Calculated properties

| crystal | symmetry | system | method | remark | result | experiment |
|---|---|---|---|---|---|---|
| Al13Os4 | P-1 | neutral Os-on-Al antisite (site 5 of 7), 34-atom cell | GGA-PBE | - | density of states within about 0.4 eV of the Fermi energy 0.261 states/eV per atom | - |
| tetragonal germanium monoxide (GeO) | #129 | atomically thin sheet, 3L | HSE06@PBE | - | EA 3.3 eV | - |
| Au2Ag7In2Sn | Amm2 | - | GGA-PBE | - | density of states within about 0.4 eV of the Fermi energy 0.281 states/eV per atom; mixing energy relative to Au<sub>2</sub>Ag<sub>7</sub>Sn<sub>3</sub> and Au<sub>2</sub>Ag<sub>7</sub>In<sub>3</sub> in the Amm2 structure 1.723 meV per atom | - |
| PbCdSeTe | R3m | (11-20) surface, 4.4 Å film | GGA-PBE | - | surface energy σ 0.1 J/m² | - |
| trigonal TiSTe | #156 | - | PBE+D3(BJ) | - | density of states within about 0.2 eV of the Fermi energy 0.430 states/eV per atom; mean carrier speed at the Fermi energy 3.270 10⁵ m/s | - |
| orthorhombic ordered AlP<sub>0.25</sub>As<sub>0.5</sub>Sb<sub>0.25</sub> | #25 | neutral phosphorus-on-aluminum antisite defect (P<sub>Al</sub>) (next to 2 As, 1 P and 1 Sb), 32-atom cell, μ<sub>i</sub> = μ<sub>i</sub>(pure element) | GGA-PBEsol | - | formation energy E<sub>f</sub> 2.4 eV | - |
| tetragonal lanthanum copper oxytelluride (LaCuOTe) | #129 | (100)-oriented surface, 10.3 Å thick film | SevenNet-l3i5 (machine-learned potential) | - | surface energy σ 0.5 J/m² | - |
| Hf2WTiC4 | C2/m | - | GGA-PBE | - | ΔE<sub>f</sub> -0.7 eV per atom | - |
| C15 CaNi2 | Fd-3m | neutral Ni vacancy, 24-atom cell, Ca-rich | GGA-PBEsol | - | formation energy E<sub>f</sub> 1.2 eV | - |
| rhombohedral YSc<sub>5</sub>In<sub>2</sub>N<sub>8</sub> | #160 | neutral copper in an interstitial position (Cu<sub>i</sub>), 48-atom cell, μ<sub>i</sub> = μ<sub>i</sub>(pure element) | r²SCAN+D3(BJ)-ATM | doubtful: it includes the strain energy of another functional's geometry | formation energy E<sub>f</sub> 4.7 eV | - |
| monoclinic Ta<sub>3</sub>Nb<sub>3</sub>CN<sub>5</sub> | #6 | - | r²SCAN | - | density of states within about 0.4 eV of the Fermi energy 0.141 states/eV per atom; mixing energy relative to TaNbN<sub>2</sub> and TaNbC<sub>2</sub> in the Pm structure -37.69 meV per atom | - |
| B5N3As2 | R3m | neutral N vacancy (site 3 of 3), 40-atom cell, from the pure elements | GGA-PBE | doubtful: it includes the strain energy of another functional's geometry | formation energy E<sub>f</sub> 0.7 eV | - |
| triclinic YInGeSiO<sub>7</sub> | #1 | - | GGA-PBE | - | conduction-band effective mass 0.40 m_0 | - |
| monoclinic zirconium trisulfide (ZrS<sub>3</sub>) | #11 | vanadium dopant on a zirconium site, 25% V-doped, under +2% (001) epitaxial strain | LDA | - | total magnetic moment per cell 1 μB; largest on-site spin moment 1.068 μB | - |
| trigonal AuCuSn<sub>2</sub> | #164 | (11-20)-oriented surface, 6.5 Å thick film | GGA-PBEsol | - | density of states within about 0.2 eV of the Fermi energy 0.576 states/eV per atom | - |
| MgNiTe4 | P21/c | (001) surface, 13.4 Å film | PET-OMat-S (machine-learned potential) | - | surface energy σ 0.2 J/m² | - |
| B20 CoSi | P213 | (001) surface, 6.6 Å film | GGA-PBE | - | surface energy σ 1.9 J/m² | - |
| rhombohedral Sb2Se3 | R-3m | sheet, 2 layers | PBE+D3(BJ) | - | EA 4.9 eV | Sb2Se3 (Pnma): electron affinity 4.15 eV |
| trigonal ordered GaAs<sub>0.5</sub>Sb<sub>0.5</sub> | #156 | - | r²SCAN+D3(BJ)-ATM | - | ΔE<sub>f</sub> -0.3 eV per atom | - |
| Zn4SeS3 | P-43m | In substituting for Zn, 1 in 16 | r²SCAN | - | total magnetic moment per cell 0.926 μB; largest on-site spin moment 0.166 μB | - |
| Au | I4/mmm | (001) surface, 5.7 Å film | WC+SOC | doubtful | density of states within about 0.2 eV of the Fermi energy 0.326 states/eV per atom | - |
| Al5PAs4 | I-4 | (100) surface, 17.8 Å film | LDA | - | theoretical band gap 0.4 eV | - |
| Al2GaB3N3P3 | P31m | (10-10) surface, 9.6 Å film | r²SCAN | - | EA 3.3 eV | - |
| monoclinic Al<sub>6</sub>As<sub>2</sub>PSb<sub>3</sub> | #8 | - | GGA-PBE | - | conduction-band effective mass 0.11 m_0 | - |
| NbWS4 | Pm | sheet, 1 layer | PW91 | doubtful: it includes the strain energy of another functional's geometry | ΔE<sub>f</sub> -1.0 eV per atom | - |
| trigonal BeZnO<sub>2</sub> | #156 | (11-20)-oriented surface, 5.9 Å thick film | rSCAN | doubtful: it includes the strain energy of another functional's geometry | surface energy σ 0.7 J/m² | - |
| wurtzite BP | P63mc | - | LDA | - | highest zone-center phonon frequency of the computed cell 817.6 cm⁻¹ | - |
| orthorhombic ordered GeS<sub>0.5</sub>Se<sub>0.5</sub> | #26 | atomically thin sheet, 3L | HSE06@PBE | doubtful | EA 3.2 eV | - |
| Pt4SiGe3 | Pm | - | GGA-PBEsol | - | V/N 16 A^3/atom | - |
| alpha-tin monoxide | #129 | antimony dopant on a tin site (Sb<sub>Sn</sub>), 6.25% Sb doping | PBE+D3(BJ) | - | density of states within about 0.4 eV of the Fermi energy 0.063 states/eV per atom | - |
| orthorhombic SRO (SrRuO<sub>3</sub>) | #62 | (001)-oriented surface, 11.1 Å thick film | MACE-MPA-0 (machine-learned potential) | - | surface energy σ 1.1 J/m² | - |
| As2Te3 | C2/m | neutral Te vacancy (site 2 of 3), 30-atom cell, As-rich | r²SCAN | doubtful: it includes the strain energy of another functional's geometry | formation energy E<sub>f</sub> 0.9 eV | - |